Simulation summary

formula  space group  theory  result
K<sub>2</sub>Mg(H<sub>2</sub>P<sub>2</sub>O<sub>7</sub>)<sub>2</sub>·2H<sub>2</sub>O  P-1  r²SCAN + spin-orbit coupling  band gap E<sub>g</sub> including spin-orbit coupling (r2SCAN) 6.21 eV
Sc<sub>4</sub>IrPd<sub>2</sub>Zn  R-3m  r2SCAN  second-order elastic constant C<sub>11</sub> 183 GPa; second-order elastic constant C<sub>12</sub> 91.7 GPa; second-order elastic constant C<sub>13</sub> 84.6 GPa; second-order elastic constant C<sub>33</sub> 184 GPa; second-order elastic constant C<sub>44</sub> 45.5 GPa; second-order elastic constant C<sub>14</sub> -4.0 GPa